Simulation summary

ScVTe2O8 in P21/c, (100) facet | r²SCAN+rVV10 | ionization energy: 7.45 eV
YMoO3 in Pnma, (121) facet | r²SCAN+U | ionization energy: 4.38 eV
rocksalt PbTe, (100) facet | r²SCAN+rVV10 | ionization energy: 4.74 eV; vs experiment: PbTe (Fm-3m): ionisation energy = 5 eV (sum of gap and electron affinity)
Ag2MnSiSe4 in Pc, (010) facet | r²SCAN | ionization energy: 5.82 eV
RbNaTe in P4/nmm, (001) facet | r²SCAN+rVV10 | ionization energy: 3.34 eV
Ba3Sr3Bi2N2 in P63/mmc, (10-10) facet | r²SCAN+rVV10 | ionization energy: 3.09 eV
Cs3IO5 in P4/nmm, (101) facet | r²SCAN | ionization energy: 3.41 eV
Ga2AlTe3 in C2/m, (20-1) facet | r²SCAN+D4 | ionization energy: 5.21 eV
Ga2TeS2 in I41md, (110) facet | r²SCAN+rVV10 | ionization energy: 5.72 eV
Mg2CdZn2Se5 in C2, (30-1) facet | r²SCAN | ionization energy: 6.17 eV
SiS2 in P21/c, (100) facet | r²SCAN+rVV10 | ionization energy: 6.79 eV
Mg2Mo3O8 in P63mc, (11-20) surface | r²SCAN+U | ionization energy: 6.05 eV
CsCuO in I4/mmm, (110) facet | r²SCAN | ionization energy: 2.20 eV
M'-type DyTaO4, (010) facet | r²SCAN (remark: 4f levels left out) | ionization energy: 7.88 eV
Ba3TaAs3O in Pnma, (001) facet | r²SCAN+rVV10 | ionization energy: 3.41 eV
Rb3Mn2Cl7 in I4/mmm, (001) facet | r²SCAN+U+rVV10 | ionization energy: 5.72 eV
CdAl4Sb4S in R3m, (11-20) facet | r²SCAN | ionization energy: 5.24 eV
Na3InS3 in C2/c, (010) facet | r²SCAN | ionization energy: 4.84 eV
TbInO3 in P63cm, (11-20) surface | r²SCAN (remark: 4f levels left out) | ionization energy: 5.95 eV
ScCrO3 in Pnma, (121) facet | r²SCAN+U | ionization energy: 5.64 eV
PbNd2Si2Se8 in C2/c, (11-1) facet | r²SCAN+rVV10 (remark: 4f levels left out) | ionization energy: 5.50 eV
Ga2GeO5 in Pnnm, (110) facet | r²SCAN+rVV10 | ionization energy: 7.91 eV
Y3RuO6 in R-3, (0001) facet | r²SCAN | ionization energy: 4.05 eV
TiGe2O6 in C2/c, (110) facet | r²SCAN | ionization energy: 7.91 eV
ScInTe3 in C2/m, (20-1) facet | r²SCAN | ionization energy: 5.35 eV
Cd(OH)Br in P63mc, (10-10) facet | r²SCAN+rVV10 | ionization energy: 6.84 eV
Li3ScBi2 in P-3m1, (0001) facet | r²SCAN | ionization energy: 3.08 eV
BaLaCuS3 in Pnma, (101) facet | r²SCAN | ionization energy: 4.28 eV
CaNb2O(P4O13)(P2O7) in C2/m, (110) facet | r²SCAN | ionization energy: 8.38 eV
Cd5TeSe4 in P3m1, (11-20) facet | r²SCAN+rVV10 | ionization energy: 5.74 eV
alpha-Al2O3 in R-3c, (0001) facet | r²SCAN | ionization energy: 6.63 eV
BaSrMgWO6 in F-43m, (110) facet | r²SCAN | ionization energy: 5.84 eV